## freestanding HfO₂ membrane with (001) faces and 4 cation layers, derived from the monoclinic P21/c polymorph, with 2 × (O replaced by 2 F) on each face per 26 Å² cell
r2SCAN+rVV10 results
remark: not checked against measurements
surface stress along the cell's 5.09 Å edge (positive if tensile): -1.03 N/m
surface stress perpendicular to the cell's 5.09 Å edge (positive if tensile): -0.03 N/m
magnitude of the shear surface stress along the cell's 5.09 Å edge: 1.34 N/m